Simulation summary

Cu2HfSe2Te [C2/m] was studied in DFT-PBEsol, where its volume equals 22 Å³/atom. Within DFT-r2SCAN, ZrCoC [P-62m] is found to have a volume of 11 Å³/atom. Within DFT-PBEsol, ZrZnGa2 [P4/mmm] is found to have a volume of 16 Å³/atom. Within DFT-r2SCAN, FrLi2P [Pmmn] is found to have a volume of 26 Å³/atom. Cu2AlGaSe2Te2 [C2] was studied in DFT-HSE06, where its volume equals 25 Å³/atom. Ru2Si [Pnma] was studied in PET-OMat-S (machine-learned potential), where its volume equals 13 Å³/atom. SrLi2AlSe4 [I222] was studied in DFT-PBEsol, where its volume equals 23 Å³/atom. CdPb3Ta4O14 [R-3m] was studied in MACE-MPA-0+D3(BJ) (machine-learned potential), where its volume equals 14 Å³/atom. Within PET-OMat-S+D3(BJ) (machine-learned potential), WMoS3Se [Pmn21] is found to have a volume of 18 Å³/atom. Within MACE-MPA-0 (machine-learned potential), Mn2FeCoAl2 [P4mm] is found to have a volume of 12 Å³/atom. Within DFT-r2SCAN, CaZn3Ge2 [C2/m] is found to have a volume of 19 Å³/atom. Within DFT-PBEsol, Pb3SSe2 [C2/m] is found to have a volume of 27 Å³/atom.